formula; symmetry; system; theory; remark; result
Mg4RhCu3; P4/mmm; neutral Mg-on-Cu antisite (site 3 of 3), 32 atoms/cell; DFT (r2SCAN); -; density of states within about 0.4 eV of the Fermi energy 0.380 states/eV per atom
geikielite (magnesium titanate); R-3; Ti-site Lu, substituted fraction x = 1/8; r²SCAN+rVV10; doubtful: it includes the strain energy of another functional's geometry; substitution energy E_sub 2.69 eV
Hf4PtSe6Te4; P3m1; neutral Hf vacancy (site 4 of 4), vs. pure elements, 45 atoms/cell; rev-vdW-DF2; doubtful: it includes the strain energy of another functional's geometry; formation energy E_f 4.74 eV
TiAl3-type TaPd3; -; -; TM; -; density of states within about 0.4 eV of the Fermi energy 0.392 states/eV per atom
FePdPt3; P-1; -; EAM (force field); -; average volume per atom 14.0 A^3/atom
TlCdBr3; Pnma; (001) facet, 7.6 Å thin film; hybrid DFT (HSE06); -; theoretical band gap 4.27 eV
CsScS2; R3m; -; PET-OMat-S (machine-learned potential); -; lowest zone-center optical phonon frequency (negative if imaginary) 66.30 cm⁻¹
Ti5Pt5Ge3Si2; Imm2; neutral Pt vacancy (site 2 of 3), 30 atoms/cell; DSH; -; "theoretical largest eigenvalue gap in the neighborhood of the Fermi level 0.679 eV; theoretical ε(lowest unoccupied) − ε(highest occupied) 0.679 eV"
PbBiO2F; P21/m; (001) surface, 14.4 Å film; SevenNet-l3i5 (machine-learned potential); -; surface energy 0.37 J/m²
IrNi5Zn4; P4/mmm; (101) facet, 10.4 Å thin film; DFT (r2SCAN); -; density of states within about 0.2 eV of the Fermi energy 0.709 states/eV per atom
Co6Ga5Al; Cmmm; -; N12; -; density of states within about 0.4 eV of the Fermi energy 0.600 states/eV per atom
Sc5Cu4Al; -; thin (101)-oriented layer, slab thickness ca. 13 Å, Miller indices {510} in the underlying cubic lattice, Au substitution at the outermost Cu positions; GAM; -; "density of states within about 0.2 eV of the Fermi energy 0.991 states/eV per atom; DOS spin polarization near E_F 2.16 %; maximum site-projected spin moment 0.145 μB"